{"compound": "In2GaAlAs4", "space_group": "Cm, monoclinic", "method": "r²SCAN", "minimum optical phonon frequency ω_min at the Γ point (imaginary modes negative) [cm⁻¹]": 51.44}
{"compound": "ZrZnNi4", "space_group": "F-43m, cubic", "system": "under 2.5 GPa", "method": "HSE12s", "minimum optical phonon frequency ω_min at the Γ point (imaginary modes negative) [cm⁻¹]": 94.73}
{"compound": "BaPd", "space_group": "P63/mmc, hexagonal", "method": "r²SCAN", "minimum optical phonon frequency ω_min at the Γ point (imaginary modes negative) [cm⁻¹]": 53.89}
{"compound": "GeTe (germanium telluride)", "space_group": "P3m1, trigonal", "method": "rVV10", "minimum optical phonon frequency ω_min at the Γ point (imaginary modes negative) [cm⁻¹]": 148.2}
{"compound": "BaTl2", "space_group": "Imma, orthorhombic", "method": "SevenNet-l3i5 (machine-learned potential)", "minimum optical phonon frequency ω_min at the Γ point (imaginary modes negative) [cm⁻¹]": 11.65}
{"compound": "InAl3AsBi3", "space_group": "Amm2, orthorhombic", "system": "lattice parameters set to InAl3AsSb3 values", "method": "PET-OMat-S (machine-learned potential)", "minimum optical phonon frequency ω_min at the Γ point (imaginary modes negative) [cm⁻¹]": 15.68}
{"compound": "Li2CdThTe4", "space_group": "P2/m", "method": "PBEsol", "minimum optical phonon frequency ω_min at the Γ point (imaginary modes negative) [cm⁻¹]": 24.58}
{"compound": "ordered W0.25Mo0.75Se2", "space_group": "P-6m2, hexagonal", "system": "ε = +1.5% along [11-20], all other strain components zero", "method": "r2SCAN+D3(BJ)", "minimum optical phonon frequency ω_min at the Γ point (imaginary modes negative) [cm⁻¹]": 16.04}
{"compound": "A15 Nb3Rh", "system": "(001) in-plane biaxial strain of -0.75%", "method": "r²SCAN", "minimum optical phonon frequency ω_min at the Γ point (imaginary modes negative) [cm⁻¹]": 107.2}
{"compound": "NaGaIn2Cl6", "space_group": "R-3, rhombohedral", "method": "HSE06", "minimum optical phonon frequency ω_min at the Γ point (imaginary modes negative) [cm⁻¹]": 36.97}
{"compound": "FeNi2ZnN", "space_group": "P4/mmm, tetragonal", "method": "HSE06", "remark": "doubtful: the cells may be in different spin or electronic states, so their differences needn't come from the stated change", "minimum optical phonon frequency ω_min at the Γ point (imaginary modes negative) [cm⁻¹]": 129.2}
{"compound": "La6Te4SO", "space_group": "C2/m, monoclinic", "system": "under 8 GPa", "method": "r²SCAN", "minimum optical phonon frequency ω_min at the Γ point (imaginary modes negative) [cm⁻¹]": 55.47}
{"compound": "LaYO4", "space_group": "Cm, monoclinic", "method": "r²SCAN", "minimum optical phonon frequency ω_min at the Γ point (imaginary modes negative) [cm⁻¹]": 117.7, "Tr(κ_L)/3 at 300 K [W/(m K)]": 8.252, "lattice thermal conductivity (κ_xx + κ_yy + κ_zz)/3 at 300 K with one isotope per element [W/(m K)]": 8.255}
{"compound": "ordered InAs0.8Sb0.2", "space_group": "I-4m2, tetragonal", "method": "SOGGA", "minimum optical phonon frequency ω_min at the Γ point (imaginary modes negative) [cm⁻¹]": 31.00}
{"compound": "CrB (chromium monoboride)", "space_group": "Pnma, orthorhombic", "method": "SevenNet-0 (machine-learned potential)", "minimum optical phonon frequency ω_min at the Γ point (imaginary modes negative) [cm⁻¹]": 169.1}
{"compound": "AlB2-type NbB2", "space_group": "P6/mmm", "method": "vdW-DF3-opt2", "minimum optical phonon frequency ω_min at the Γ point (imaginary modes negative) [cm⁻¹]": 421.7}